Q: What does r2SCAN give for La2Pd4AuZn3 (P-4m2)?
A: The intraband plasma frequency is 4.19 eV, the Fermi-surface rms average of vF is 5.39 ×10⁵ m/s, the ρλ is 16.3 ×10⁻¹⁶ Ω m², the ωp,min is 4.16 eV, the ħω_p (max) is 4.20 eV and the ρλ along the most favorable axis is 16.1 ×10⁻¹⁶ Ω m².

Q: What does r2SCAN+U give for Cs2TlPuBr6 (Pmmn)?
A: The heat of formation is -1.83 eV per atom.

Q: What does r2SCAN give for LaRh2Ga5 (Immm)?
A: The Ga 4s orbital occupancy per atom is 1.1, the band center ε_4s − EF of occupied Ga states is -6.68 eV, the Ga 4p orbital occupancy per atom is 2.0 and the band center ε_4p − EF of occupied Ga states is -3.51 eV.

Q: What does r2SCAN+U give for NiV(PO4)2 (P21/m)?
A: The cell volume per atom is 11.1 Å3/atom.

Q: What does r2SCAN give for ScZrZn17 (R3m)?
A: The EFG tensor eigenvalue Vzz for Sc is 0.32 ×10²¹ V/m², the Sc quadrupolar asymmetry parameter ηQ is 0.00, the Sc NQCC (absolute value) is 1.71 MHz, the maximum scandium nuclear quadrupole resonance (NQR) frequency is 0.366 MHz, the EFG tensor eigenvalue Vzz for Zr is 0.56 ×10²¹ V/m² and the Zr quadrupolar asymmetry parameter ηQ is 0.00.

Task: estimate the r2SCAN+U result for MnCr2Ti3(PO4)6 (P1).
Answer: average electron effective mass 42.00 m_0

Q: What does r2SCAN give for BaPdAuGa2 (P4/nmm)?
A: The σ_abs/V for a small spherical nanoparticle in water at λ = 400–700 nm is 27 μm²/μm³ and the σ_abs/V for a small spherical nanoparticle in water at λ = 700–1350 nm is 4.7 μm²/μm³.

Q: What does r2SCAN give for SrAg2Sn2 (I4/mmm)?
A: The heat of formation is -0.38 eV per atom.

Task: estimate the r2SCAN result for MnCo5Ga4 (P4/mmm).
Answer: G-modulus 92.0 GPa, Young's modulus 235 GPa, Poisson's ratio 0.28, mass density 8.92 g cm⁻³, bulk modulus 176 GPa and AU 0.97

Task: estimate the HSE06 result for La2YRhO6 (P21/c).
Answer: calculated band gap 3.63 eV

Task: estimate the r2SCAN result for Y6SnAs3S2 (C2/m).
Answer: 4d-projected local density of states at the Fermi level per eV per yttrium atom 0.33, 5s-projected local density of states at the Fermi level per eV per tin atom 0.002, 5p-projected local density of states at the Fermi level per eV per tin atom 0.33, 4s-projected local density of states at the Fermi level per eV per arsenic atom 0.002, 4p-projected local density of states at the Fermi level per eV per arsenic atom 0.076 and 3p-projected local density of states at the Fermi level per eV per sulfur atom 0.043

Task: estimate the r2SCAN+rVV10 result for CsSrAsCl6 (P312).
Answer: valence-band separation Ev1 − Ev2 0.84 eV

Q: What does r2SCAN give for Ba3Ag3Zn8 (Immm)?
A: The optical dielectric constant (real part, 633 nm) is -6.2 and the imaginary part of the relative permittivity at 633 nm is 14.

Task: estimate the r2SCAN+rVV10 result for Tl3La2MnS6 (C2/m).
Answer: Tl 6s orbital occupancy per atom 1.9, normalized first moment of the occupied Tl 6s projected density of states about the VBM -4.56 eV, Tl 6p orbital occupancy per atom 1.0, La 5d orbital occupancy per atom 1.7, La 4f orbital occupancy per atom 0.2 and normalized first moment of the occupied La 4f projected density of states about the VBM -1.78 eV

Q: What does r2SCAN give for Ca3Ag11 (Immm)?
A: The spectral width of the hyperbolic regime is 0.00 eV and the mean interband ε″ (800–2500 nm) is 40.

Q: What does r2SCAN+rVV10 give for Y4P2Se (R-3m) (remark: metallic, and in good metals electrons carry most of the heat)?
A: The K/G is 1.73, the longitudinal elastic wave velocity (vl) is 5.22 km/s, the speed of sound (transverse waves) is 2.98 km/s, the mean sound velocity vm is 3.31 km/s, the Debye temperature TD is 337 K and the minimum lattice thermal conductivity κ_min is 0.72 W/mK.

Task: estimate the r2SCAN result for MgIr2In4 (R-3m).
Answer: ρλ figure of merit along the worst transport axis 20.0 ×10⁻¹⁶ Ω m²

Task: estimate the r2SCAN+rVV10 result for C7H8BiBr3Te (P21/c).
Answer: effective mass of electrons along the crystallographic a axis 0.79 m_0 and effective electron mass in the b direction 1.5 m_0

Q: What does r2SCAN give for VMn6Ga3 (P21/m)?
A: The V–Mn nearest-neighbor distance is 2.58 Å, the Mn–Ga nearest-neighbor distance is 2.59 Å and the first-neighbor distance r(Mn–Mn) is 2.63 Å.

Task: estimate the r2SCAN + spin-orbit coupling result for AgTaS3 (Pnma).
Answer: r2SCAN Eg w/ SOC 0.82 eV

Task: estimate the r2SCAN result for LaNiAgSn2 (P4/nmm).
Answer: density of states at the Fermi level 0.38 per eV per atom

Q: What does r2SCAN+rVV10 give for the 119Sn Mössbauer parameters of La4SnS3 (I4/mmm)?
A: The Sn isomer shift relative to CaSnO3 or SnO2 is 2.08 mm/s, the nuclear quadrupole splitting of Sn is 0.25 mm/s, the EFG tensor eigenvalue Vzz for Sn is -3.05 ×10²¹ V/m² and the Sn quadrupolar asymmetry parameter ηQ is 0.00.

Task: estimate the r2SCAN result for Sr3Ir7Ga2 (R-3m).
Answer: cell volume per atom 18.3 Å3/atom

Q: What does r2SCAN + spin-orbit coupling give for K3MnSc3Te8 (R-3m)?
A: The orbital moment of Mn for c-axis magnetisation is 0.051 μ_B and the orbital moment μL of Mn for spins parallel to the a axis is 0.046 μ_B.